DFT results

| compound | symmetry | case | functional | DOS mass of electrons mde from G0W0 quasiparticle bands [m_0] |
|---|---|---|---|---|
| Sn₂PbPoTe₂ | I4/mmm, tetragonal | start: HSE06, carriers: electrons | G₀W₀@HSE06, with spin-orbit coupling where it matters, at 300 K | 1.32 |
| HfPd₂S₆ | P-3m1, trigonal | start: r²SCAN, carriers: electrons | G₀W₀@r2SCAN, with spin-orbit coupling where it matters, at 300 K | 2.96 |